Computed values

vdW-DF3-opt1 gives a (100)-oriented BaCoSi2 surface in Pmmn (t_film = 3.9 Å) a work function φ of 2.7 eV. PBEsol gives a thin (100)-oriented layer of LuZnSn2 (≈8-Å-thick layer) a work function φ of 4.0 eV. r2SCAN predicts that a (010)-oriented Au8Ag3Al2 surface in Cmmm (t_film = 22.4 Å) has a work function φ of 4.3 eV. r2SCAN gives a (010)-oriented Ca3Pd surface in Pnma (t_film = 9.6 Å) a work function φ of 2.7 eV. HSE06 predicts that the (11-20) surface of YSiO in R-3m (9.4 Å film) has a work function φ of 3.5 eV. vdW-DF3-opt2 predicts that a (11-20)-oriented Zr2S3 surface in R-3 (t_film = 12.3 Å) has a work function φ of 4.7 eV. r²SCAN+SOC gives a (010)-oriented Mg2LaPt surface in Cmcm (t_film = 10.3 Å) a work function φ of 2.7 eV. rMS-RPBEl predicts that a two-dimensional crystal of Ni5AsTe2 in I4/mmm (1 ML) has a work function φ of 4.0 eV.